First-principles data

Within ωB97X-D3(BJ), the gas-phase protolysis In(CH3O)2Cl + CH3OH → In(CH3O)3 + HCl is found to have a length of the reacting In–Cl bond in the first reactant of 2.32 angstrom, an In–Cl Mayer bond order in the first reactant (reacting bond) of 0.99, an In Hirshfeld charge (first reactant) of 0.78 e, a d(H–O) of the reacting bond in the second reactant of 0.96 angstrom and a second-reactant Mayer bond order for the H–O bond that undergoes reaction of 0.98.

the reactant complex of the gas-phase protolysis In(CH3O)Cl2 + CH3OH → In(CH3O)2Cl + HCl (singlet) was studied in ωB97X-D3(BJ), where its In-Cl bond length (bond that breaks during the reaction) equals 2.32 angstrom, its Mayer bond order of the reaction's scissile In–Cl bond equals 0.98, its H-O bond length (bond that breaks during the reaction) equals 0.97 angstrom, its Mayer bond order of the reaction's scissile H–O bond equals 0.95, its separation of the indium and oxygen atoms between which the reaction forms a bond equals 2.27 angstrom and its Mayer bond order (MBO) of the In–O bond created during the reaction equals 0.29.